CuFeIn2O5 [P-6m2] was studied in r²SCAN+U, where its density equals 6.24 g/cm^3 and its signed distance to the hull of all other phases (positive above) equals 11 meV per atom. ZrSi3 [Cmcm] was studied in r2SCAN, where its density equals 4.30 g/cm^3, its signed distance to the hull of all other phases (positive above) equals 146 meV per atom, its cohesive energy of the solid equals 5.27 eV atom⁻¹ and its D(EF) equals 0.27 per eV per atom. Within r2SCAN, ScRu3Au [Cm] is found to have a density of 11.79 g/cm^3, a signed distance to the hull of all other phases (positive above) of 348 meV per atom, a cohesive energy of the solid of 5.31 eV atom⁻¹ and a D(EF) of 0.96 per eV per atom. Within r2SCAN, NiPtAl [Pnma] is found to have a density of 11.91 g/cm^3, a signed distance to the hull of all other phases (positive above) of 43 meV per atom, a cohesive energy of the solid of 5.36 eV atom⁻¹ and a D(EF) of 0.45 per eV per atom. Within r²SCAN+rVV10, W2Au3P5 [Pmn21] is found to have a density of 11.39 g/cm^3, a signed distance to the hull of all other phases (positive above) of 189 meV per atom, a cohesive energy of the solid of 4.68 eV atom⁻¹ and a D(EF) of 0.35 per eV per atom. Within r2SCAN, CrNiSi2 [Pnma] is found to have a density of 5.54 g/cm^3, a signed distance to the hull of all other phases (positive above) of 96 meV per atom, a cohesive energy of the solid of 4.65 eV atom⁻¹ and a D(EF) of 0.34 per eV per atom. CaIrGe2 [Cmcm] was studied in r2SCAN, where its density equals 8.24 g/cm^3, its signed distance to the hull of all other phases (positive above) equals 53 meV per atom, its cohesive energy of the solid equals 4.86 eV atom⁻¹ and its D(EF) equals 0.40 per eV per atom. Within r2SCAN, NbMn2GaC2 [P6_3/mmc] is found to have a density of 7.17 g/cm^3, a signed distance to the hull of all other phases (positive above) of 60 meV per atom, a cohesive energy of the solid of 5.43 eV atom⁻¹ and a D(EF) of 0.46 per eV per atom. Within r2SCAN, BaCrMoTe4 [P-1] is found to have a density of 5.94 g/cm^3, a signed distance to the hull of all other phases (positive above) of 110 meV per atom and a cohesive energy of the solid of 3.66 eV atom⁻¹. Within r²SCAN+rVV10, Mg3NiSb [P-3m1] is found to have a density of 3.99 g/cm^3, a signed distance to the hull of all other phases (positive above) of 116 meV per atom, a cohesive energy of the solid of 2.82 eV atom⁻¹ and a D(EF) of 0.37 per eV per atom. Within r²SCAN+rVV10, Zn2BeIn4Te9 [C2] is found to have a density of 5.63 g/cm^3, a signed distance to the hull of all other phases (positive above) of 18 meV per atom and a cohesive energy of the solid of 2.98 eV atom⁻¹. MgAuInS2 [P3m1] was studied in r²SCAN+rVV10, where its density equals 5.68 g/cm^3, its signed distance to the hull of all other phases (positive above) equals 216 meV per atom and its cohesive energy of the solid equals 3.65 eV atom⁻¹. Ni3Cu4Si6 [P-4m2] (spin-paired calculation) was studied in r2SCAN, where its density equals 6.00 g/cm^3, its cohesive energy of the solid equals 4.50 eV atom⁻¹ and its D(EF) equals 0.289 per eV per atom. Ta6GeBi [P4/nmm] was studied in r2SCAN, where its density equals 14.66 g/cm^3, its signed distance to the hull of all other phases (positive above) equals 74 meV per atom, its cohesive energy of the solid equals 6.83 eV atom⁻¹ and its D(EF) equals 0.67 per eV per atom. InN was studied in r2SCAN, where its density equals 6.86 g/cm^3 and its cohesive energy of the solid equals 3.69 eV atom⁻¹. Experimentally, it has a density of 6810 kg/m³ (wurtzite, 300 K) and a cohesive energy of 3.86 eV per atom (heats of formation). Within r²SCAN+U, V3O4 [C2/c] is found to have a density of 4.87 g/cm^3 and a signed distance to the hull of all other phases (positive above) of 69 meV per atom. Within r2SCAN, Sr3LaWN5 [P2_1/c] is found to have a density of 5.97 g/cm^3 and a signed distance to the hull of all other phases (positive above) of 45 meV per atom. Mn3Co4Ga [I4/mmm] was studied in r2SCAN, where its density equals 8.54 g/cm^3, its signed distance to the hull of all other phases (positive above) equals 46 meV per atom, its cohesive energy of the solid equals 4.09 eV atom⁻¹ and its D(EF) equals 0.62 per eV per atom. Pd3SnO5 [C2/c] was studied in r²SCAN+rVV10, where its density equals 7.69 g/cm^3, its signed distance to the hull of all other phases (positive above) equals 211 meV per atom and its cohesive energy of the solid equals 4.30 eV atom⁻¹. Sr3Y2Sb4 [R3c] was studied in r2SCAN, where its density equals 5.09 g/cm^3, its signed distance to the hull of all other phases (positive above) equals 80 meV per atom and its cohesive energy of the solid equals 3.89 eV atom⁻¹. ZnAl2SiN4 [I-42m] was studied in r2SCAN, where its density equals 4.09 g/cm^3, its signed distance to the hull of all other phases (positive above) equals 8 meV per atom and its cohesive energy of the solid equals 5.35 eV atom⁻¹. Within r²SCAN+rVV10, CrSeBr [Pmmn] is found to have a density of 4.94 g/cm^3, a signed distance to the hull of all other phases (positive above) of 9 meV per atom and a cohesive energy of the solid of 3.59 eV atom⁻¹. Within r2SCAN, MoCu3 [P-1] is found to have a density of 9.44 g/cm^3, a signed distance to the hull of all other phases (positive above) of 49 meV per atom, a cohesive energy of the solid of 4.28 eV atom⁻¹ and a D(EF) of 0.39 per eV per atom. Within r²SCAN+rVV10, InNbTe3 [Pnma] is found to have a density of 6.80 g/cm^3, a signed distance to the hull of all other phases (positive above) of 148 meV per atom, a cohesive energy of the solid of 3.74 eV atom⁻¹ and a D(EF) of 0.49 per eV per atom.